Calculated properties

Task: estimate the SevenNet-0 (machine-learned potential) result for W2GeSiO8 in C2/m.
Answer: polycrystalline shear modulus in the Voigt-Reuss-Hill approximation 76.65 GPa, Young's modulus E in the Hill approximation 206.1 GPa, Poisson's ratio (Voigt–Reuss–Hill average) 0.344, longitudinal acoustic velocity (polycrystalline average) 6.407 km/s, shear sound speed (polycrystalline) 3.122 km/s and Debye characteristic temperature from elastic data 476.9 K